Calculated properties

crystal  space group  system  experiment  method  remark  result
vanadium disilicide (VSi₂)  P6₂22  C40-structured  a = 4.562, c = 6.359 Å (hexagonal, CrSi2 type)  r²SCAN  -  lattice constant a 4.531 Å; lattice constant c 6.324 Å
amorphous In-Zn oxide (In:Zn = 1:5)  -  hydroxyl's O at interstitial H (charge +1)  -  r²SCAN with half a core hole  such values missed their lab check; a learned potential made the glass; some sites include a lasting rearrangement of the glass  centroid of the O K-edge absorption (over 528 to 548 eV, with 1 eV broadening, calibrated to ZnO's measured peak, mean over 27 sites) 540.14 eV; centroid of the O K-edge absorption (over 528 to 548 eV, with 1 eV broadening, calibrated to ZnO's measured peak, lowest of 27 sites) 539.37 eV; centroid of the O K-edge absorption (over 528 to 548 eV, with 1 eV broadening, calibrated to ZnO's measured peak, highest of 27 sites) 540.61 eV; scatter (1σ) of the centroid of the O K-edge absorption (over 27 sites) 0.25 eV; centroid of the O K-edge absorption (over 528 to 548 eV, with 1 eV broadening, calibrated to ZnO's measured peak, mean over the 6 sites where it's bonded to 1 In and 2 Zn) 540.08 eV; centroid of the O K-edge absorption (over 528 to 548 eV, with 1 eV broadening, calibrated to ZnO's measured peak, mean over the 19 sites where it's bonded to 3 Zn) 540.17 eV
H interstitial in amorphous In-Sn-Zn-O (In:Sn:Zn = 4:1:1)  -  charge +1 (hydroxyl), O–Sn bond length 2.14 Å, O–In 2.19 and 2.56 Å, H to next O 2.01 Å  -  r²SCAN  a learned potential made the glass; this method's wavenumbers just missed their lab check  harmonic O-H stretch wavenumber 3442 cm-1; O-H bond length 0.982 Å; Bader charge of H 0.61 e
non-crystalline In–Ga–Zn oxide with [In]:[Ga]:[Zn] = 2:3:1  -  Zn atom (bonded to 4 O; 3.42 Å from the defect) at interstitial H (charge -1; as a hydroxyl; nearest metals Zn at 2.4 Å, In at 2.5 Å, In at 2.5 Å, Ga at 2.7 Å and Ga at 2.7 Å)  -  r²SCAN  not checked against measurements; a learned potential made the glass; metals trap two of the electrons, and in HSE06 such forms are almost never as stable as charge +1; without the cell's charged background, about 0.2 eV higher per unit of positive charge; with the core hole its sign may differ  initial-state Zn 1s binding-energy shift (relative to its element's mean in the defect-free film) 0.12 eV; initial-state Zn 1s binding-energy shift (relative to the same atom without the defect) -0.19 eV
columbium (Nb)  Im3̄m  Y diffusion via vacancies, Nb-site substitutional–vacancy pair, vacancy also on the Nb site  -  optB86b-vdW on r²SCAN geometries  the same calculation in r2SCAN missed its lab check on differences between solutes  activation energy of diffusion with equilibrium vacancies 2.79 eV; activation energy of diffusion at a fixed vacancy concentration -0.01 eV
non-crystalline In–Ga–Zn oxide with [In]:[Ga]:[Zn] = 1:3:2  -  O atom (of a hydroxyl; neighbours Ga at 1.95 Å (which has 5 O), Ga at 1.99 Å (5 O); H at 0.974 Å; 0.97 Å from the defect) at interstitial H (charge +1; as a hydroxyl; nearest metals Ga at 2.5 Å, Ga at 2.5 Å, Ga at 3.3 Å, Zn at 3.4 Å and Ga at 3.5 Å), 1 eV broadening, energies calibrated against the measured ZnO peak  -  r²SCAN with half a core hole  not checked against measurements; a learned potential made the glass  peak cross-section of the O K-edge absorption (1st of 2 peaks) 1.28 Mb; peak cross-section of the O K-edge absorption (2nd of 2 peaks) 0.64 Mb
bare Rh(111) surface  -  band of the symmetric C-H stretch of CH3 bonded to Al (one mode per cell) at the reacting site before the step Cl* + AlMe2* → AlMe2Cl (earlier: AlMe2Cl monomer dissociates at its bond to Cl), A_cell = 1.0 nm²  -  rev-vdW-DF2  such values missed their lab check in r2SCAN+rVV10  harmonic wavenumber 2930 cm-1
gaseous Ir(acac)(chd)  -  name: (acetylacetonato)(1,3-cyclohexadiene)iridium  -  binary-encounter-Bethe (BEB) theory on G0W0 levels//ωB97X-D3(BJ)  not checked against measurements  total electron-impact ionization cross section at 8 eV 0.312 Å²; total electron-impact ionization cross section at 10 eV 1.97 Å²; total electron-impact ionization cross section at 12 eV 4.12 Å²; total electron-impact ionization cross section at 15 eV 8.53 Å²; total electron-impact ionization cross section at 20 eV 17.1 Å²; total electron-impact ionization cross section at 30 eV 29.2 Å²
the reaction Si2H6* → SiH3SiH2* + H* on Si-terminated C54-TiSi2(111) precovered with 5.9 I per nm²  -  1.36 nm² cell  -  rev-vdW-DF2  this method missed its lab check on clean surfaces' barriers; the layer has a lower arrangement that the search missed; the surface itself rearranges; the layer rearranges into a higher form than its reference, and a lower one may exist  activation barrier from the adsorbed reactant 0.62 eV
aqueous cleavage of the Zn-O bond of Zn(OH)(H2O)2-OZn(OH)(H2O)2 (a cluster model of an oxide of In, Ga, Zn or Sn, such as IGZO or ITO) by two HF  -  3 additional explicit water molecules, 1 M preassociated etchant, incoming ligand binds to the metal first  -  PBE0-D3(BJ)/SMD//B3LYP-D4  this method missed its lab check; includes the metal's uptake of water; the metal may hold too few waters; forms with a further bridge, which can be much lower, were left out  Gibbs energy of the third intermediate relative to the separated reactants (with the bond whole and a new group other than water on the metal, 25 °C) -25.3 kJ/mol; Gibbs energy of the product complex relative to the separated reactants (25 °C) -54.4 kJ/mol
zinc-blende InP  F-43m  As on In's site, net spin 1 μB at charge +1 and 0 μB at charge 0  -  r²SCAN  such barriers missed their lab check, and real ones can be far lower  classical capture barrier from the configuration-coordinate curves (electron capture at charge +1) 0.07 eV; Marcus capture barrier (electron capture at charge +1) 0.07 eV; classical capture barrier from the configuration-coordinate curves (hole capture at charge 0) 0.40 eV; Marcus capture barrier (hole capture at charge 0) 0.33 eV
cadmium(II) telluride (CdTe)  -  P_Te defect  -  DD-RSH-CAM  this method missed its lab check  lowest stable charge -1 e
gas-phase dissociation SnH(NMe2)2 → Sn(NMe2)2 + H  -  -  -  CCSD(T)//ωB97X-D3(BJ)  not checked against measurements  bond dissociation energy at 0 K 1.11 eV
m-zirconium(IV) oxide  -  Nᵢ defect, spin-polarized, total moment 0 μB at charge state +1 and 1 μB at charge state 0, not the lowest-energy structure but a metastable one at charge state +1  -  HISS  a lower electronic state was found; one charge is never the lowest (negative U); the carrier changes its orbital on the way; one vibration describes it poorly; from an extrapolated curve; such barriers missed their lab check, and real ones can be far lower  classical capture barrier from the configuration-coordinate curves (electron capture at charge +1) 0.41 eV
alpha-quartz silicon(IV) oxide  -  S_O-Al_Si associate, charge +2, spin 1/2, about C1 symmetry, nucleus: O with 2 Si at 1.59 to 1.64 Å, 3.9 Å from the atom with the most spin  -  HSE06  -  principal ¹⁷O hyperfine value (smallest in size) -2.53 MHz; principal ¹⁷O hyperfine value (middle in size) -2.63 MHz; principal ¹⁷O hyperfine value (largest in size) -4.68 MHz; core-polarization part of the isotropic ¹⁷O hyperfine coupling 0.37 MHz
boron monophosphide (BP)  F4̄3m  substitutional Sb solute on the B site at a coherent (111) twin boundary, rotation twin boundary, defect charge 0, with respect to the same defect in the bulk  -  PBEsol on rescaled r²SCAN geometries (VASP)  not checked against measurements; a lower structure may be missing  site energy (1.0 Å from the fault's middle towards the anion face, in hexagonal stacking) 0.112 eV; site energy (1.6 Å from the fault's middle towards the cation face, in cubic stacking) -0.094 eV
elemental silicon (Si)  -  S_Si-Bi_Si associate, ground-state configuration in each charge state  -  DD-r²SCAN  -  lowest principal value of the elastic dipole (positive if it expands the crystal) (charge +1, Fermi level at the valence band top) 4.0 eV; middle principal value of the elastic dipole (positive if it expands the crystal) (charge +1, Fermi level at the valence band top) 4.0 eV; highest principal value of the elastic dipole (positive if it expands the crystal) (charge +1, Fermi level at the valence band top) 16.9 eV
amorphous In₂O₃ (a-In₂O₃)  -  In atom (with a share of the trapped electrons; neighbours O at 2.16, 2.16, 2.26, 2.37 and 2.58 Å; nearest metal In at 2.86 Å; 3.84 Å from the defect) at interstitial H (charge -1; as a hydroxyl; nearest metals In at 2.4 Å, In at 2.5 Å, In at 2.7 Å, In at 2.9 Å and In at 2.9 Å)  -  r²SCAN  such values missed their lab check, which had only other elements; a learned potential made the glass; it may ionize in a larger cell; metals trap two of the electrons, and in HSE06 such forms are almost never as stable as charge +1; includes a lasting rearrangement of the glass  quadrupole coupling C_Q of ¹¹⁵In 221 MHz; field-gradient asymmetry η 0.19
surface reaction SiHCl₃* → SiCl₃* + H* on silicon-terminated CoSi₂(111) precovered with 1.3 iPr-amd/nm²  -  1.49 nm² cell, iPr-amd: N,N'-diisopropylacetamidinate  -  RPBE//rev-vdW-DF2  the reactant is unbound in this method, so this means little  activation barrier from the adsorbed reactant 1.83 eV
carbon (C)  Fd3̄m  Cl_C defect, net magnetization 3 μB (q = 0), 2 μB (q = -1)  -  r²SCAN  the spin is unsure; from an extrapolated curve; such barriers missed their lab check, and real ones can be far lower  classical capture barrier from the configuration-coordinate curves (electron capture at charge 0) 0.20 eV
H-terminated Ge(110) (one H per surface Ge atom)  -  etch step (*Ge)(*GeH)2Ge(OH) + H2O(g) → (*Ge)(*GeH)Ge(OH)2 + *GeH2 (H2O breaking the Ge-Ge chain bond), 1.36 nm² slab model  -  r²SCAN+rVV10  -  change in the cell's outward dipole (at the transition state, from the surface before the step) 0.24 e Å; Hirshfeld charge of the reacting O atom (at the transition state) -0.19 e; Hirshfeld charge of the reacting H atom (at the transition state) 0.03 e; change in the cell's outward dipole (with the products adsorbed, from the surface before the step) 0.08 e Å
interstitial Cl in amorphous Ga2O3  -  mean over 3 sites with 1 Ga around the defect's anion  -  HSE06  a learned potential made the glass; not checked against measurements; a lower hop is often missed; one hop doesn't show how mobile it is  lowest single-hop barrier (charge -1, Cl moves to another place) 1.30 eV
amorphous gallium zinc oxide with an atomic Ga:Zn ratio of 1:5  -  O atom (neighbours Zn at 1.92 Å (which has 4 O), Zn at 1.95 Å (4 O), Zn at 2.05 Å (3 O), Zn at 2.05 Å (4 O); 3.59 Å from the defect) at an O vacancy holding one H (charge -1; as H on metal; the missing O was bonded to 4 Zn; nearest metals Zn at 1.9 Å, Zn at 2.0 Å, Zn at 2.1 Å, Zn at 2.2 Å and Zn at 3.4 Å)  -  LAK on r²SCAN geometries  such values missed their lab check; a learned potential made the glass; it may ionize in a larger cell; metals trap two of the electrons, and in HSE06 such forms are almost never as stable as charge +1  quadrupole coupling C_Q of ¹⁷O -2.56 MHz; field-gradient asymmetry η 0.56
[TeO(C₂O₄)(OH)₄]²⁻ dianion in the aqueous phase  -  octahedral, singlet, ligand bound by 1 carboxyl O; ligand, in any protonation state: oxalate  -  ωB97M-V/SMD//B3LYP-D4 with 12 explicit outer waters  -  total intrinsic atomic orbital charge on the outer waters -0.50 e